compound; symmetry; theory; result
Sc2InY2N5; #12; PET-OMAD-S (machine-learned potential); "isotropic shear modulus μ (Hill approximation) 111.9 GPa; aggregate Young's modulus Y (VRH) 275.6 GPa; VRH Poisson's ratio 0.232; polycrystalline longitudinal sound velocity 7.359 km s⁻¹; polycrystalline shear wave velocity 4.349 km s⁻¹; Debye temperature (elastic) 614.8 K"
Au7Pt; #225; PET-OMAD-S (machine-learned potential); "isotropic shear modulus μ (Hill approximation) 24.37 GPa; aggregate Young's modulus Y (VRH) 69.89 GPa; stiffness matrix element C11 196.8 GPa; stiffness matrix element C12 166.2 GPa; stiffness matrix element C44 33.28 GPa; VRH Poisson's ratio 0.434"
SrLa2Se2F4; #139; SevenNet-0+D3(BJ) (machine-learned potential); "isotropic shear modulus μ (Hill approximation) 31.18 GPa; aggregate Young's modulus Y (VRH) 80.56 GPa; stiffness matrix element C11 113.7 GPa; stiffness matrix element C12 40.66 GPa; stiffness matrix element C13 45.59 GPa; stiffness matrix element C33 91.20 GPa"
In4Bi3Sb; #215; r2SCAN; "isotropic shear modulus μ (Hill approximation) 17.67 GPa; aggregate Young's modulus Y (VRH) 45.87 GPa; maximum phonon frequency at Γ (simulation cell) 159.3 cm^-1; formation energy referenced to the F-43m phases of InSb and InBi 3.524 meV/atom; VRH Poisson's ratio 0.298; polycrystalline longitudinal sound velocity 3.038 km s⁻¹"
Zr2Bi; #139; PET-MAD-S 1.6 (machine-learned potential); "isotropic shear modulus μ (Hill approximation) 27.91 GPa; aggregate Young's modulus Y (VRH) 75.77 GPa; stiffness matrix element C11 104.5 GPa; stiffness matrix element C12 78.98 GPa; stiffness matrix element C13 68.84 GPa; stiffness matrix element C33 165.5 GPa"
LaYO2; #166; SevenNet-0+D3(BJ) (machine-learned potential); "isotropic shear modulus μ (Hill approximation) 26.55 GPa; aggregate Young's modulus Y (VRH) 73.52 GPa; stiffness matrix element C11 150.0 GPa; stiffness matrix element C12 78.33 GPa; stiffness matrix element C13 78.80 GPa; stiffness matrix element C33 188.3 GPa"
CsRbK2Cd4As4; C2/m; PBEsol; "isotropic shear modulus μ (Hill approximation) 17.21 GPa; aggregate Young's modulus Y (VRH) 42.81 GPa; maximum phonon frequency at Γ (simulation cell) 203.7 cm^-1; formation energy referenced to the P-3m1 phases of RbKCd2As2 and CsKCd2As2 2.205 meV/atom; VRH Poisson's ratio 0.243; polycrystalline longitudinal sound velocity 3.300 km s⁻¹"
Mg3Zn4S7; #160; PET-OMat-S (machine-learned potential); "isotropic shear modulus μ (Hill approximation) 25.63 GPa; aggregate Young's modulus Y (VRH) 67.62 GPa; stiffness matrix element C11 104.3 GPa; stiffness matrix element C12 43.98 GPa; stiffness matrix element C13 37.07 GPa; stiffness matrix element C33 115.7 GPa"
RbMgScCl6; P312; PBEsol; "isotropic shear modulus μ (Hill approximation) 7.76 GPa; aggregate Young's modulus Y (VRH) 20.30 GPa; stiffness matrix element C11 37.66 GPa; stiffness matrix element C12 16.25 GPa; stiffness matrix element C13 11.60 GPa"
RbInI2; #15; PET-OMat-S (machine-learned potential); "isotropic shear modulus μ (Hill approximation) 4.00 GPa; aggregate Young's modulus Y (VRH) 10.17 GPa; maximum phonon frequency at Γ (simulation cell) 82.05 cm^-1; VRH Poisson's ratio 0.270; polycrystalline longitudinal sound velocity 1.807 km s⁻¹; polycrystalline shear wave velocity 1.014 km s⁻¹"
Ca2PtPd; #225; PET-OMAD-S (machine-learned potential); "isotropic shear modulus μ (Hill approximation) 18.47 GPa; aggregate Young's modulus Y (VRH) 50.80 GPa; stiffness matrix element C11 76.66 GPa; stiffness matrix element C12 63.51 GPa; stiffness matrix element C44 35.71 GPa; VRH Poisson's ratio 0.375"
SrSnF6; #225; PET-MAD-S 1.6 (machine-learned potential); "isotropic shear modulus μ (Hill approximation) 15.90 GPa; aggregate Young's modulus Y (VRH) 43.30 GPa; stiffness matrix element C11 134.8 GPa; stiffness matrix element C12 10.92 GPa; stiffness matrix element C44 3.17 GPa; VRH Poisson's ratio 0.362"
Hg3AsClI2; #6; PET-MAD-S 1.6 (machine-learned potential); "isotropic shear modulus μ (Hill approximation) 7.90 GPa; aggregate Young's modulus Y (VRH) 20.90 GPa; VRH Poisson's ratio 0.323; polycrystalline longitudinal sound velocity 2.097 km s⁻¹; polycrystalline shear wave velocity 1.074 km s⁻¹; Debye temperature (elastic) 111.2 K"
HfZr2Se3S3; P1; PET-OMat-S+D3(BJ) (machine-learned potential); "isotropic shear modulus μ (Hill approximation) 28.04 GPa; aggregate Young's modulus Y (VRH) 68.44 GPa; maximum phonon frequency at Γ (simulation cell) 310.4 cm^-1; formation energy referenced to the P-31m phases of HfZr2Se6 and HfZr2S6 2.781 meV/atom; VRH Poisson's ratio 0.220"
Zr6AuAg; #200; EAM (force field); "isotropic shear modulus μ (Hill approximation) 15.12 GPa; aggregate Young's modulus Y (VRH) 43.17 GPa; stiffness matrix element C11 178.2 GPa; stiffness matrix element C12 59.10 GPa; stiffness matrix element C44 2.90 GPa; VRH Poisson's ratio 0.427"
hexagonal Na3P; -; PBEsol; "isotropic shear modulus μ (Hill approximation) 15.92 GPa; aggregate Young's modulus Y (VRH) 39.82 GPa; stiffness matrix element C11 53.18 GPa; stiffness matrix element C12 21.31 GPa; stiffness matrix element C13 6.73 GPa"